Simulation summary

r2SCAN+rVV10 predicts that orthorhombic SnOF2 (No. 62) has a magnetic moment per atom of 0.0 μB per atom.
r2SCAN+rVV10 gives monoclinic AgZn2AlSe3S (No. 8) an incompressibility of 68 GPa.
r²SCAN predicts that the (110) face of cubic Ba2IrO6 (No. 225) has an E_surf of 0.4 J/m^2.
r2SCAN+rVV10, against HSE06's band edges gives a N atom occupying a S lattice site in cubic GeS (No. 198) a N acceptor transition level relative to the VBM of 0.37 eV and a trap depth of the deepest defect level, relative to the nearest band edge of 0.37 eV.
r2SCAN+rVV10 predicts that tetragonal NaNb8In (No. 99) has a density of 7.49 g cm⁻³, an energy relative to competing phases of 35 meV per atom, an atomisation energy per atom of 5.81 eV atom⁻¹ and a DOS at the Fermi level of 1.11 per eV per atom.
r2SCAN+rVV10 predicts that tetragonal La4ScAu2Bi (No. 140) has an atomic volume of 29 A^3/atom.
r²SCAN gives triclinic BiSb3O6 (No. 2) a weighted surface energy of the Wulff shape of 0.21 J/m^2, a fraction of the Wulff shape covered by the predominant {hkl} family of 33 %, a Wulff shape flatness of 2.3, an equilibrium crystal shape (ECS) elongation of 2.22, a Wulff shape sphericity Ψ of 0.69 and a formation energy of a 5 nm nanoparticle of -1.340 eV atom⁻¹.
r²SCAN gives Cu2W4O11Te2 (Ccce) a computed band gap of 0.0 eV.